## m-HfO2, Co_{Hf} center, charge -2, spin 3/2, about C1 symmetry, nucleus: O with 3 Hf at 2.09 to 2.20 Å and 1 Co at 2.27 Å, 2.27 Å from the atom with the most spin
r2SCAN on HSE06 geometries results
quadrupole coupling eQVzz/h of ¹⁷O: 0.40 MHz
net spin on the atom (in its Voronoi cell): 0.036 electrons

## alpha-quartz SiO2, N_{O}–C_{Si} complex, charge 0, spin 1/2, about C1 symmetry, nucleus: O with 2 Si at 1.62 Å, 2.71 Å from the atom with the most spin
r2SCAN on HSE06 geometries results
quadrupole coupling eQVzz/h of ¹⁷O: -5.48 MHz
net spin on the atom (in its Voronoi cell): 0.005 electrons

## rutile TiO2 (P42/mnm, #136), Cu_{Ti} center, charge +2, spin 5/2, about C1 symmetry, nucleus: O with 3 Ti at 1.91 to 2.00 Å, 3.51 Å from the atom with the most spin, mean of 2 alike
r2SCAN on HSE06 geometries results
remark: a lower, rearranged state exists
quadrupole coupling eQVzz/h of ¹⁷O: 1.50 MHz
net spin on the atom (in its Voronoi cell): 0.038 electrons

## HfZrO4 (Pc, #7), O_{i}–H_{i} complex, polar orthorhombic phase, Hf and Zr in alternate (001) planes, charge 0, spin 1/2, about C1 symmetry, nucleus: O with 2 O at 2.05 to 2.30 Å, 2 Hf at 2.08 to 2.13 Å and 1 Zr at 2.23 Å, part of the defect and with the most spin
r2SCAN on HSE06 geometries results
remark: this charge is never the stable one
quadrupole coupling eQVzz/h of ¹⁷O: -7.87 MHz
net spin on the atom (in its Voronoi cell): 0.537 electrons

## monoclinic ZrO2 (P21/c, #14), N_{O} center, charge 0, spin 1/2, on the O site with 3 Zr at a mean 2.09 Å, about C1 symmetry, nucleus: O with 3 Zr at 2.05 to 2.15 Å, 2.83 Å from the atom with the most spin
DD-PBE0 on HSE06 geometries results
remark: this charge is never the stable one; the sign means little, as η is near 1
quadrupole coupling eQVzz/h of ¹⁷O: -0.47 MHz

## β-Ga2O3, O_{i}–O_{i} complex, charge +1, spin 1/2, about C1 symmetry, nucleus: O with 1 O at 1.31 Å and 2 Ga at 2.03 to 2.08 Å, 1.31 Å from the atom with the most spin
r2SCAN on HSE06 geometries results
remark: this charge is never the stable one
quadrupole coupling eQVzz/h of ¹⁷O: -13.2 MHz
net spin on the atom (in its Voronoi cell): 0.376 electrons

## Si2N2O (Cmc21, #36), Zn_{Si} center, charge +1, spin 3/2, about C1 symmetry, nucleus: O with 2 Si at 1.61 to 1.64 Å, 2.64 Å from the atom with the most spin
r2SCAN on HSE06 geometries results
remark: not fully relaxed
quadrupole coupling eQVzz/h of ¹⁷O: -4.78 MHz
net spin on the atom (in its Voronoi cell): 0.027 electrons

## InGaZnO4 (P2/m, #10), O_{i}–Hf_{In} complex, Ga and Zn ordered in rows, charge +2, spin 1/2, on the In site with 6 O at a mean 2.19 Å, about Cs symmetry, nucleus: O with 1 O at 1.32 Å, 1 Ga at 2.22 Å and 1 Hf at 2.30 Å, part of the defect and with the most spin
HSE06 results
remark: the sign means little, as η is near 1
quadrupole coupling eQVzz/h of ¹⁷O: 13.4 MHz
field-gradient asymmetry η: 0.94